Calculated properties

DFT-r2SCAN run on La₂Ni₃P₄ [P4̄m2, No. 115] finished: ρλ along the worst axis = 33.5 ×10⁻¹⁶ Ω m²
DFT-r2SCAN run on InGa₅Sn [P4/mmm, No. 123] finished: ρλ along the worst axis = 8.45 ×10⁻¹⁶ Ω m²
DFT-r2SCAN run on SrIrGeSi₂ [I4mm, No. 107] finished: ρλ along the worst axis = 20.8 ×10⁻¹⁶ Ω m²
DFT-r2SCAN run on La3FeAl3Si2 [P-62m] finished: ρλ along the worst axis = 94.0 ×10⁻¹⁶ Ω m²
DFT-r2SCAN run on Sc₄CoNi₂Pd [R3̄m, No. 166] finished: ρλ along the worst axis = 38.0 ×10⁻¹⁶ Ω m²
DFT-r2SCAN run on CaY₃Ir [P2₁/m, No. 11] finished: ρλ along the worst axis = 50.8 ×10⁻¹⁶ Ω m², transport spin polarization = 14 %
DFT-r2SCAN run on La₃Ag₃Zn₈ [Immm, No. 71] finished: ρλ along the worst axis = 36.6 ×10⁻¹⁶ Ω m²
DFT-r2SCAN run on ZrIn [I4₁/amd, No. 141] finished: ρλ along the worst axis = 35.7 ×10⁻¹⁶ Ω m²
DFT-r2SCAN run on Mg₂Pd₂In [Fdd2, No. 43] finished: ρλ along the worst axis = 19.5 ×10⁻¹⁶ Ω m²
DFT-r2SCAN run on MgPd₂ZnAl₂ [P3̄m1, No. 164] finished: ρλ along the worst axis = 16.0 ×10⁻¹⁶ Ω m²
DFT-r2SCAN run on GdY₂PdPt₂In₃ [Amm2, No. 38] finished: ρλ along the worst axis = 31.0 ×10⁻¹⁶ Ω m²
DFT-r2SCAN run on Ca₂PtGe₂Si [Fmmm, No. 69] finished: ρλ along the worst axis = 45.3 ×10⁻¹⁶ Ω m²
r2SCAN+rVV10 run on La3SnO [C2/m] finished: ρλ along the worst axis = 31.4 ×10⁻¹⁶ Ω m²
DFT-r2SCAN run on CrRh₄Ga₃ [R3̄m, No. 166] finished: ρλ along the worst axis = 65.2 ×10⁻¹⁶ Ω m²
DFT-r2SCAN run on CaIrGaSn [C2/m, No. 12] finished: ρλ along the worst axis = 26.9 ×10⁻¹⁶ Ω m²
DFT-r2SCAN run on MgVPd₁₄ [P4/mmm, No. 123] finished: ρλ along the worst axis = 14.2 ×10⁻¹⁶ Ω m², transport spin polarization = -9 %
DFT-r2SCAN run on Pd3CuBe2 [P4/mmm] finished: ρλ along the worst axis = 12.8 ×10⁻¹⁶ Ω m²
DFT-r2SCAN run on PtCuAl [Fdd2, No. 43] finished: ρλ along the worst axis = 34.1 ×10⁻¹⁶ Ω m²
r2SCAN+rVV10 run on BaSn6Bi2 [C2/m] finished: ρλ along the worst axis = 58.3 ×10⁻¹⁶ Ω m²
r2SCAN+rVV10 run on Ta2MoS6 [C2/m] finished: ρλ along the worst axis = 157 ×10⁻¹⁶ Ω m²
r2SCAN+rVV10 run on Rb₄Ce₃PaS₈ [R3̄m, No. 166] finished: ρλ along the worst axis = 114 ×10⁻¹⁶ Ω m², transport spin polarization = 94 %
DFT-r2SCAN run on CaAg₂Sn₃ [Immm, No. 71] finished: ρλ along the worst axis = 29.1 ×10⁻¹⁶ Ω m²
DFT-r2SCAN run on Ce₂Co₁₅Al₂ [R3̄m, No. 166] finished: ρλ along the worst axis = 20.0 ×10⁻¹⁶ Ω m², transport spin polarization = 68 %
DFT-r2SCAN run on Rh₄Ge₃Sb [Pm, No. 6] finished: ρλ along the worst axis = 66.5 ×10⁻¹⁶ Ω m²